{"compound": "GeHfO3", "space_group": "R3m", "method": "SevenNet-0 (machine-learned potential)", "single-crystal elastic constant C44 [GPa]": 39.09, "polycrystalline Poisson's ratio ν (Hill average)": 0.321, "longitudinal wave speed cL in a polycrystal [km/s]": 4.935, "vt (polycrystal) [km/s]": 2.535, "elastic-constant Debye temperature TD [K]": 348.4}
{"compound": "AlCuFeTi", "space_group": "F-43m", "method": "GGA-PBEsol", "single-crystal elastic constant C44 [GPa]": 102.9, "polycrystalline Poisson's ratio ν (Hill average)": 0.327, "longitudinal wave speed cL in a polycrystal [km/s]": 6.436, "vt (polycrystal) [km/s]": 3.264, "elastic-constant Debye temperature TD [K]": 468.7}
{"compound": "AlTiCl6", "space_group": "R-3", "method": "MACE-MPA-0 (machine-learned potential)", "single-crystal elastic constant C44 [GPa]": 32.14, "maximum zone-centre vibrational frequency of the computational cell [1/cm]": 308.7, "polycrystalline Poisson's ratio ν (Hill average)": 0.167, "longitudinal wave speed cL in a polycrystal [km/s]": 4.891, "vt (polycrystal) [km/s]": 3.093, "elastic-constant Debye temperature TD [K]": 358.3}
{"compound": "BaMg6Ag3Au", "space_group": "P-6m2", "method": "PET-OMAD-S (machine-learned potential)", "single-crystal elastic constant C44 [GPa]": 26.56, "maximum zone-centre vibrational frequency of the computational cell [1/cm]": 257.4, "mixing energy relative to BaMg6Ag4 and BaMg6Au4 in the P-6m2 structure [meV per atom]": -14.41, "polycrystalline Poisson's ratio ν (Hill average)": 0.309, "longitudinal wave speed cL in a polycrystal [km/s]": 3.755, "vt (polycrystal) [km/s]": 1.976}
{"compound": "GaB3N3P", "space_group": "P3m1", "method": "PET-OMAD-S (machine-learned potential)", "single-crystal elastic constant C44 [GPa]": 145.3, "polycrystalline Poisson's ratio ν (Hill average)": 0.237, "Vickers hardness predicted by an empirical model [GPa]": 22.36, "longitudinal wave speed cL in a polycrystal [km/s]": 10.09, "vt (polycrystal) [km/s]": 5.925, "elastic-constant Debye temperature TD [K]": 953.7}
{"compound": "Mg2SrF6", "space_group": "P-31m", "method": "SevenNet-0 (machine-learned potential)", "single-crystal elastic constant C44 [GPa]": 34.62, "maximum zone-centre vibrational frequency of the computational cell [1/cm]": 427.5, "polycrystalline Poisson's ratio ν (Hill average)": 0.305, "longitudinal wave speed cL in a polycrystal [km/s]": 5.543, "vt (polycrystal) [km/s]": 2.936, "elastic-constant Debye temperature TD [K]": 403.7}
{"compound": "Cu4Ni4Pt", "space_group": "I4/mmm", "method": "MACE-MPA-0 (machine-learned potential)", "single-crystal elastic constant C44 [GPa]": 105.9, "polycrystalline Poisson's ratio ν (Hill average)": 0.323, "longitudinal wave speed cL in a polycrystal [km/s]": 4.946, "vt (polycrystal) [km/s]": 2.531, "elastic-constant Debye temperature TD [K]": 369.1}
{"compound": "Co5Pd", "space_group": "P4/mmm", "method": "SevenNet-l3i5 (machine-learned potential)", "single-crystal elastic constant C44 [GPa]": 112.6, "polycrystalline Poisson's ratio ν (Hill average)": 0.314, "longitudinal wave speed cL in a polycrystal [km/s]": 5.152, "vt (polycrystal) [km/s]": 2.683, "elastic-constant Debye temperature TD [K]": 391.8}
{"compound": "CdSnO3", "space_group": "R3c", "method": "MACE-MPA-0 (machine-learned potential)", "single-crystal elastic constant C44 [GPa]": 66.46, "polycrystalline Poisson's ratio ν (Hill average)": 0.302, "longitudinal wave speed cL in a polycrystal [km/s]": 5.722, "vt (polycrystal) [km/s]": 3.045, "elastic-constant Debye temperature TD [K]": 432.6, "lab value": "CdSnO3 (perovskite structure, Pnma): longitudinal speed of sound = 6.33 km/s (polycrystal), transverse speed of sound = 3.38 km/s (polycrystal)"}
{"compound": "TiW4", "space_group": "I4/m", "method": "EAM (force field)", "single-crystal elastic constant C44 [GPa]": 140.0, "polycrystalline Poisson's ratio ν (Hill average)": 0.277, "longitudinal wave speed cL in a polycrystal [km/s]": 5.099, "vt (polycrystal) [km/s]": 2.834, "elastic-constant Debye temperature TD [K]": 371.5}
{"compound": "NiCo7", "space_group": "Fm-3m", "method": "GGA-PBEsol", "single-crystal elastic constant C44 [GPa]": 163.7, "largest local magnetic moment (spin contribution) [μB]": 1.665, "polycrystalline Poisson's ratio ν (Hill average)": 0.304}
{"compound": "AuCa2Sr", "space_group": "P4mm", "method": "PET-MAD-S 1.6 (machine-learned potential)", "single-crystal elastic constant C44 [GPa]": 15.66, "polycrystalline Poisson's ratio ν (Hill average)": 0.257, "longitudinal wave speed cL in a polycrystal [km/s]": 3.292, "vt (polycrystal) [km/s]": 1.883, "elastic-constant Debye temperature TD [K]": 190.6}
{"compound": "Al2Cu2Co", "space_group": "I4mm", "method": "MACE-MPA-0 (machine-learned potential)", "single-crystal elastic constant C44 [GPa]": 99.38, "polycrystalline Poisson's ratio ν (Hill average)": 0.344}
{"compound": "Al3Ru2Mg", "space_group": "P4/mmm", "method": "SevenNet-l3i5 (machine-learned potential)", "single-crystal elastic constant C44 [GPa]": 43.57, "polycrystalline Poisson's ratio ν (Hill average)": 0.324, "longitudinal wave speed cL in a polycrystal [km/s]": 5.665, "vt (polycrystal) [km/s]": 2.890, "elastic-constant Debye temperature TD [K]": 388.7}
{"compound": "AlFe5V4", "space_group": "P4/mmm", "method": "PET-OMat-S (machine-learned potential)", "single-crystal elastic constant C44 [GPa]": 87.45, "polycrystalline Poisson's ratio ν (Hill average)": 0.328, "longitudinal wave speed cL in a polycrystal [km/s]": 6.401, "vt (polycrystal) [km/s]": 3.237, "elastic-constant Debye temperature TD [K]": 474.2}
{"compound": "Sn2CuAuPd", "space_group": "P3m1", "method": "MACE-MPA-0 (machine-learned potential)", "single-crystal elastic constant C44 [GPa]": 15.30, "polycrystalline Poisson's ratio ν (Hill average)": 0.423, "longitudinal wave speed cL in a polycrystal [km/s]": 3.248, "vt (polycrystal) [km/s]": 1.189, "elastic-constant Debye temperature TD [K]": 149.7}
{"compound": "ZnCo2Y3", "space_group": "P4/mmm", "method": "PET-OMat-S (machine-learned potential)", "single-crystal elastic constant C44 [GPa]": 28.09, "polycrystalline Poisson's ratio ν (Hill average)": 0.320, "longitudinal wave speed cL in a polycrystal [km/s]": 4.141, "vt (polycrystal) [km/s]": 2.131, "elastic-constant Debye temperature TD [K]": 261.1}
{"compound": "AuPtSc", "space_group": "I4mm", "method": "PET-OMat-S (machine-learned potential)", "single-crystal elastic constant C44 [GPa]": 49.64, "polycrystalline Poisson's ratio ν (Hill average)": 0.367}
{"compound": "PtFeHf2Sb2", "space_group": "I-42d", "method": "PET-OMat-S (machine-learned potential)", "single-crystal elastic constant C44 [GPa]": 68.54, "polycrystalline Poisson's ratio ν (Hill average)": 0.284, "longitudinal wave speed cL in a polycrystal [km/s]": 4.444, "vt (polycrystal) [km/s]": 2.442, "elastic-constant Debye temperature TD [K]": 297.9}
{"compound": "ordered Ba0.5Sr0.5SnF6", "space_group": "R-3m", "method": "PET-MAD-S 1.6 (machine-learned potential)", "single-crystal elastic constant C44 [GPa]": 17.74, "maximum zone-centre vibrational frequency of the computational cell [1/cm]": 589.9, "polycrystalline Poisson's ratio ν (Hill average)": 0.345, "longitudinal wave speed cL in a polycrystal [km/s]": 4.179, "vt (polycrystal) [km/s]": 2.031, "elastic-constant Debye temperature TD [K]": 279.1}
{"compound": "CaY2Au3", "space_group": "P4/mmm", "method": "PET-OMat-S (machine-learned potential)", "single-crystal elastic constant C44 [GPa]": 24.16, "polycrystalline Poisson's ratio ν (Hill average)": 0.332, "longitudinal wave speed cL in a polycrystal [km/s]": 3.190, "vt (polycrystal) [km/s]": 1.599, "elastic-constant Debye temperature TD [K]": 185.5}
{"compound": "Al3GaCo3", "space_group": "R-3m", "method": "SevenNet-l3i5 (machine-learned potential)", "single-crystal elastic constant C44 [GPa]": 55.19, "polycrystalline Poisson's ratio ν (Hill average)": 0.307, "longitudinal wave speed cL in a polycrystal [km/s]": 6.308, "vt (polycrystal) [km/s]": 3.329, "elastic-constant Debye temperature TD [K]": 469.2}
{"compound": "Zn2Co3Nb2", "space_group": "R-3m", "method": "MACE-MPA-0 (machine-learned potential)", "single-crystal elastic constant C44 [GPa]": 35.76, "polycrystalline Poisson's ratio ν (Hill average)": 0.337, "longitudinal wave speed cL in a polycrystal [km/s]": 5.289, "vt (polycrystal) [km/s]": 2.621, "elastic-constant Debye temperature TD [K]": 360.6}
{"compound": "Ca3Mg3In2", "space_group": "P-62m", "method": "PET-OMat-S (machine-learned potential)", "single-crystal elastic constant C44 [GPa]": 23.43, "polycrystalline Poisson's ratio ν (Hill average)": 0.252, "longitudinal wave speed cL in a polycrystal [km/s]": 4.331, "vt (polycrystal) [km/s]": 2.494, "elastic-constant Debye temperature TD [K]": 265.4}
{"compound": "ordered Cs2S0.5Te0.5", "space_group": "R-3m", "method": "r²SCAN", "single-crystal elastic constant C44 [GPa]": 5.40, "polycrystalline Poisson's ratio ν (Hill average)": 0.351, "longitudinal wave speed cL in a polycrystal [km/s]": 2.245, "vt (polycrystal) [km/s]": 1.075, "elastic-constant Debye temperature TD [K]": 96.08}
{"compound": "Cu4Si", "space_group": "I4/m", "method": "PET-OMat-S (machine-learned potential)", "single-crystal elastic constant C44 [GPa]": 64.58, "polycrystalline Poisson's ratio ν (Hill average)": 0.366, "longitudinal wave speed cL in a polycrystal [km/s]": 4.960, "vt (polycrystal) [km/s]": 2.278, "elastic-constant Debye temperature TD [K]": 334.7}
{"compound": "CaNiSiGe2", "space_group": "I4mm", "method": "MACE-MPA-0 (machine-learned potential)", "single-crystal elastic constant C44 [GPa]": 37.38, "polycrystalline Poisson's ratio ν (Hill average)": 0.317, "longitudinal wave speed cL in a polycrystal [km/s]": 4.951, "vt (polycrystal) [km/s]": 2.563, "elastic-constant Debye temperature TD [K]": 326.2}
{"compound": "Ag2BeCl4", "space_group": "I-42m", "method": "r²SCAN", "single-crystal elastic constant C44 [GPa]": 2.52, "maximum zone-centre vibrational frequency of the computational cell [1/cm]": 530.6, "polycrystalline Poisson's ratio ν (Hill average)": 0.459, "longitudinal wave speed cL in a polycrystal [km/s]": 2.534, "vt (polycrystal) [km/s]": 0.701, "elastic-constant Debye temperature TD [K]": 80.54}
{"compound": "YLi3As2", "space_group": "P-3m1", "method": "PET-MAD-S 1.6 (machine-learned potential)", "single-crystal elastic constant C44 [GPa]": 45.33, "polycrystalline Poisson's ratio ν (Hill average)": 0.189, "longitudinal wave speed cL in a polycrystal [km/s]": 5.269, "vt (polycrystal) [km/s]": 3.263, "elastic-constant Debye temperature TD [K]": 412.8}
{"compound": "AlGaBa", "space_group": "P4/nmm", "method": "GGA-PBEsol", "single-crystal elastic constant C44 [GPa]": 19.42, "polycrystalline Poisson's ratio ν (Hill average)": 0.189, "longitudinal wave speed cL in a polycrystal [km/s]": 3.481, "vt (polycrystal) [km/s]": 2.156, "elastic-constant Debye temperature TD [K]": 236.7}
{"compound": "WRh3Al2", "space_group": "P4/mmm", "method": "PET-OMat-S (machine-learned potential)", "single-crystal elastic constant C44 [GPa]": 149.4, "polycrystalline Poisson's ratio ν (Hill average)": 0.262, "longitudinal wave speed cL in a polycrystal [km/s]": 6.030, "vt (polycrystal) [km/s]": 3.425, "elastic-constant Debye temperature TD [K]": 471.1}
{"compound": "NbZr2Si2", "space_group": "P4/mbm", "method": "SevenNet-l3i5 (machine-learned potential)", "single-crystal elastic constant C44 [GPa]": 75.06, "maximum zone-centre vibrational frequency of the computational cell [1/cm]": 421.3, "polycrystalline Poisson's ratio ν (Hill average)": 0.299, "longitudinal wave speed cL in a polycrystal [km/s]": 6.262, "vt (polycrystal) [km/s]": 3.352, "elastic-constant Debye temperature TD [K]": 426.1}